When the Sc_Hf–Sn_Hf center in baddeleyite-type hafnium(IV) oxide (defect charge of -1) is calculated with DFT (r2SCAN) (remark: such values missed their lab check), the initial-state O 1s core-level shift (CLS) in binding energy vs. pristine bulk, mean over 2 atoms 3.0 Å from the defect centre is -0.43 eV, the ΔEB(O 1s) w.r.t. perfect bulk (initial-state approx., 1 atom, 3.2 Å from defect center) is -0.06 eV, the O 1s EB(defective) − EB(pristine), initial state only, single atom, 3rd highest value of 3 kinds of site at 3.9 Å from the defect centre is -0.48 eV, the O 1s BE shift vs. defect-free bulk in the initial-state approximation (single atom 3.9 Å from the defect centre, 2nd highest in value of 3 environments at this distance) is -0.13 eV, the O 1s binding energy shift from the defect-free crystal in the initial-state approximation, for one atom 3.9 Å from the defect centre (highest value of 3 site types at this distance) is -0.07 eV and the ΔEB(O 1s) w.r.t. perfect bulk (initial-state approx., 1 atom, 4.1 Å from defect center) is -0.41 eV.